Computed values

cubic CaO (quicklime) [Fm3̄m, cubic] (under (001)[110] shear, all other stress components relaxed) was studied in DFT-r2SCAN, where its bond distance r_Ca–O (bond with the largest elongation, shear strain 0%) equals 2.396 Å, its bond distance r_Ca–O (bond with the largest elongation, shear strain 1.4%) equals 2.396 Å, its bond distance r_Ca–O (bond with the largest elongation, shear strain 3.5%) equals 2.398 Å, its bond distance r_Ca–O (bond with the largest elongation, shear strain 7%) equals 2.405 Å, its bond distance r_Ca–O (bond with the largest elongation, shear strain 10.5%) equals 2.416 Å and its bond distance r_Ca–O (bond with the largest elongation, shear strain 14%) equals 2.432 Å.